Calculated properties

optB88-vdW//rev-vdW-DF2 run on reaction Ru(acac)2(CO)2* → Ru(CH3C(O)CHC(CH2)O)(acac)(CO)2* + H* on Ru(0001) precovered with 7.5 H per nm², 1.59 nm² cell, acac: acetylacetonate (remark: the same calculation in rev-vdW-DF2 missed its lab check on clean surfaces' barriers) finished: activation barrier relative to the adsorbed reactant = 0.22 eV, ΔETS relative to the clean surface (gas-phase reference for both) = 0.35 eV
r2SCAN+rVV10//rev-vdW-DF2 run on CH3CCHCC(a) → CH3CCH(a) + C2(a) on the molybdenum (321) surface (remark: the same calculation in rev-vdW-DF2 missed its lab check; the barrier may be far too high, as the path may not begin at the reactant's lowest pose) finished: activation barrier relative to the adsorbed reactant = 0.69 eV